Computed values

r2SCAN meta-GGA run on Al9 Cu2 Y3(130) in Immm finished: surface formation energy = 1.27 J/m2
r2SCAN meta-GGA run on Ca1 Na4 O12 P3 Sc1(112̄3) in R3c (remark: perhaps lowered by a distortion) finished: surface formation energy = 0.70 J/m2
r2SCAN meta-GGA run on Cu6 In6 Sr1(112) in Immm finished: surface formation energy = 0.86 J/m2
r2SCAN meta-GGA run on Sr2ScNbO6 in P21/c, (110) surface finished: surface formation energy = 1.26 J/m2
r2SCAN meta-GGA run on As1 Bi1 Ga2 O6(0001) in R3 finished: surface formation energy = 0.20 J/m2
r2SCAN meta-GGA run on Ni1 Ru1 Ta2(221) in Cmcm finished: surface formation energy = 2.41 J/m2
RPBE run on Ga2SnBi2 in I4/mmm, (001) surface finished: surface formation energy = 0.15 J/m2
r2SCAN meta-GGA run on Ga3 Ir8 Li3 Sn5 Ta8(101̄1) in R3m (remark: may be polar) finished: surface formation energy = 1.96 J/m2
r2SCAN meta-GGA run on Ca4 Cd3 Hf8 O24 Zn1(100) in Pmc2₁ finished: surface formation energy = 1.20 J/m2
r2SCAN meta-GGA run on Bi1 Rb3 S3(201) in P2₁3 finished: surface formation energy = 0.26 J/m2
r2SCAN meta-GGA run on Os1 Sc2(211) in I4/mcm finished: surface formation energy = 1.58 J/m2
r2SCAN meta-GGA run on SrCaLaTaO6 in P21, (112) surface finished: surface formation energy = 1.26 J/m2